Computed values

Compound & System & Functional & Remark & Result \\
\hline
an isolated pair of neutral Ne and Os atoms & lowest electronic state found, relative to the separate atoms & scalar-relativistic Hartree-Fock & not checked against measurements & two-body interaction energy at 0.25 Å separation 7267.9 eV; two-body interaction energy at 0.3 Å separation 4653.4 eV; two-body interaction energy at 0.35 Å separation 3098.4 eV; two-body interaction energy at 0.4 Å separation 2149.8 eV; two-body interaction energy at 0.45 Å separation 1537.4 eV; two-body interaction energy at 0.5 Å separation 1118.6 eV \\
an isolated pair of neutral Na and Si atoms & lowest electronic state found, relative to the separate atoms & scalar-relativistic LDA & not checked against measurements & two-body interaction energy at 1.4 Å separation 8.907 eV; two-body interaction energy at 1.5 Å separation 6.325 eV; two-body interaction energy at 1.6 Å separation 4.324 eV; two-body interaction energy at 1.8 Å separation 1.513 eV; two-body interaction energy at 2 Å separation -0.157 eV; two-body interaction energy at 2.2 Å separation -1.060 eV \\